Compound & Space group & System & Theory & Result \\
\hline
Ge$_3$Na$_2$P$_3$ & P$\bar{1}$, #2 & Ba substituting for Na (12-fold site), 1 in every 8 substituted & MGGAC & calculated largest spacing between adjacent energy levels near the Fermi level 1.591 eV; calculated HOMO-LUMO gap 0.000 eV \\
Ba$_2$Pt$_3$ & - & (110)-oriented film, ≈7 Å thick, Pt → Ni substitution at the outermost Pt sites & PBEsol & calculated E$_{gap}$ 0.00 eV \\
epsilon-Al$_8$Fe$_5$ & - & Pd substituting for Fe (12-fold site), 1 in every 10 substituted & PBEsol & N(E) within ~0.4 eV of E$_F$ 0.523 states/eV per atom; degree of spin polarisation around E$_F$ -50.22 %; cell spin magnetic moment 13.26 Bohr magnetons; largest local spin magnetic moment μ$_{spin}$ 1.886 Bohr magnetons \\
Ni$_3$TiZn$_2$ & P$\bar{3}$m1, #164 & Co substituting for Ni (next to 1 Ti and 7 Zn), with 16.7% cobalt & LDA & N(E) within ~0.4 eV of E$_F$ 0.696 states/eV per atom \\
C$_5$Hf$_3$NbV & - & (010)-oriented film, ca. 9 Å thick, in the ordered crystal's own setting, outermost Nb sites occupied by Ta & HSE06 & N(E) within ~0.2 eV of E$_F$ 0.133 states/eV per atom \\
Cd$_2$Hg$_2$MgSe$_5$ & I$\bar{4}$m2, #119 & (100)-oriented surface, film 8.6 angstroms in thickness & r2SCAN & E$_{vac}$ − E$_{CBM}$ 4.50 eV \\
CrV$_3$ & P4/mmm, #123 & Nb substituting for vanadium (14-fold site), 1 in every 24 substituted & HISS & N(E) within ~0.4 eV of E$_F$ 0.723 states/eV per atom \\
Ga$_2$O$_7$V$_2$ & C2/m, #12 & - & HSE06 & calculated E$_{gap}$ 0.99 eV \\